Simulation summary

Compound	Symmetry	Theory	Result
calcium zinc silicide Ca3Zn9Si2	Immm, orthorhombic	r2SCAN	average Bader volume of Ca 13.6 Å^3; average Bader volume of Zn 18.5 Å^3; average Bader volume of Si 21.7 Å^3
lanthanum plutonium sulfide LaPuS3	Pnma, orthorhombic	r2SCAN	average Bader volume of La 20.4 Å^3; average Bader volume of Pu 20.3 Å^3; average Bader volume of S 26.7 Å^3